DFT results

gaseous MnMe(CO)2⁻, anion of: dicarbonyl(methyl)manganese; ωB97M-V//ωB97X-D3(BJ) (remark: spin-contaminated); ground-state spin multiplicity 4
HfO2:Mg (Pca2₁, 3.12% cation-site substitution, 1.56% of O sites vacant for charge balance), (001) layer under equibiaxial strain of -2%, one Hf31MgO63 special quasi-random cell, domain-wall-free switching through Pbcm with oxygen displaced across the cation layers; HSE06 on r2SCAN+rVV10 geometries (remark: not checked against measurements); switching barrier 157.5 meV per formula unit
(001) SnF4 surface, reaction Sn* + 4 F* + 2 Ga(NMe2)3(g) → Sn vacancy + SnF2(NMe2)2(g) + 2 GaF(NMe2)2(g) at a top Sn atom (originally bonded to 6 F), lateral cell area of 1.65 nm²; rev-vdW-DF2//r2SCAN+rVV10 (remark: r2SCAN+rVV10 missed its lab check on which materials etch); overall reaction energy per atom removed 2.60 eV
cubic scandium trialuminide (Al3Sc) [#221], Al_Sc-V_Sc pair; PBEsol + transition-state theory with r2SCAN vibrations (remark: the same calculation in r2SCAN missed its lab check on diffusion in compounds); log10 of the defect's own diffusion coefficient in cm²/s at 300 °C -29.1
second intermediate in the aqueous cleavage of the B-O bond of B(OH)2-OSi(OH)3 (a cluster model of borosilicate glass) by water, 3 further explicit waters, in pure water, associative path; at this point: adduct; ωB97M-V/SMD//B3LYP-D4; B-O Wiberg bond order (bond to the leaving group) 0.76; intrinsic atomic orbital charge on the central B 0.90 e; intrinsic atomic orbital charge on the leaving O -0.91 e
ZrCl2I⁺ formation from gas-phase ZrCl3I (e⁻ + ZrCl3I → ZrCl2I⁺ + Cl + 2e⁻); ωB97M-V//ωB97X-D3(BJ) (remark: not checked against measurements); thermochemical threshold energy at 0 K 12.60 eV
reaction Mo(N(CH3)2)4(g) + 7/4 CH3OH(g) → Mo(s) + HN(CH3)2(g) + 7/4 CO(g) + 3/2 N2(g) + 6 CH4(g); CCSD(T) with measured sublimation enthalpies; reaction enthalpy at 298 K -4.56 eV
a-InZnO (In:Zn = 1:3), O atom (bonded to 2 In and 2 Zn; to 3 In and 2 Zn without the defect; 2.78 Å from the defect) at an O vacancy (charge +2; the missing O was bonded to 1 In and 3 Zn; nearest metals Zn at 2.0 Å, Zn at 2.3 Å, In at 2.6 Å, Zn at 2.7 Å and Zn at 3.3 Å); LAK on r2SCAN geometries (remark: such values missed their lab check; a learned potential made the glass); quadrupole coupling C_Q of ¹⁷O 2.44 MHz
dissociation of adsorbed N2 into 2 N adatoms on Ir(111) with NH preadsorbed at 3.9 nm⁻², simulation cell of 1.03 nm² in the surface plane; r2SCAN+rVV10//rev-vdW-DF2 (remark: the same calculation in rev-vdW-DF2 missed its lab check on clean surfaces' barriers; the layer rearranges into a lower form than its reference; the barrier may be far too high, as the path may not begin at the reactant's lowest pose; counts from the reactant's rearranged layer; the top may be too high, as its layer is in a higher form than the reactant's; the search may have missed a lower arrangement of the layer); activation barrier from the adsorbed reactant 3.04 eV; reverse activation barrier from the separately adsorbed products 2.67 eV
amorphous In-Zn oxide (In:Zn = 1:2), Zn atom (bonded to 4 O; 3.95 Å from the defect) at an O vacancy (charge 0; the missing O was bonded to 3 In and 1 Zn; nearest metals In at 1.2 Å, Zn at 2.1 Å, In at 2.3 Å, In at 3.1 Å and In at 3.2 Å); HSE06 on r2SCAN geometries (remark: such values missed their lab check; a learned potential made the glass; the structure isn't a minimum in HSE06); quadrupole coupling C_Q of ⁶⁷Zn 18.5 MHz
reaction Al(Me-amd)(C2H5)2* → Al(C2H5)2* + Me-amd* on Al-terminated θ-CuAl2(001), Me-amd: N,N'-dimethylacetamidinate; optB88-vdW//rev-vdW-DF2 (remark: the same calculation in rev-vdW-DF2 missed its lab check; a lower path, on which other bonds change too, may exist; DFT didn't follow the whole path); activation barrier from the adsorbed reactant 1.46 eV; energy of the transition state relative to the gas-phase reactant -0.49 eV
cubic rhodium (Rh) [#225], freestanding 1.75-nm-thick (110)-oriented thin film, 13-atomic-layer film with current flowing along [001] at 300 K; PBEsol on rescaled r2SCAN geometries (remark: not checked against measurements; functionals differ widely on its moments); ballistic conductance per width 32.3 G₀/nm; ballistic conductance per cross-sectional area 1.44 ×10¹⁵ S/m²; ratio to the bulk's ballistic conductance per area 0.602; ratio to the bulk's conductivity (at the same constant relaxation time) 0.384